* a-SiO2 functionalized with OH at 4.1 groups/nm², C atom (in a molecule with no bond to the surface; bonded to H, O and 2 C) of intact adsorbed iPrOH, surface coverage 0.69 nm⁻²: PBEsol ΔSCF on r²SCAN+rVV10 geometries (remark: not checked against measurements; one small patch, and a learned potential made the glass; the surface is metastable, as it has a lower form) core-level C 1s binding-energy shift (relative to C bonded to H, O and 2 C in gaseous iPrOH) -0.26 eV